First-principles data

* GeP, sheet: r2SCAN+D3(BJ) CBM depth below vacuum 4.41 eV
* Sc₂Se₃ (scandium(III) selenide), 2D form, 2L, parallel, top-layer Se over bottom-layer Sc: r2SCAN CBM depth below vacuum 4.92 eV